Calculated properties

rhombohedral GaInZnO4 (space group R3m), point defect B_{Ga}, chemically ordered cell with 1 × 10²⁰ neutral defects per cm³, at 300 K within the relaxation time approximation by r²SCAN + T-matrix and Boltzmann transport (remark: this method missed its lab check; the real, disordered material conducts heat much less well) → phonon MFP at 50% thermal conductivity accumulation 240 nm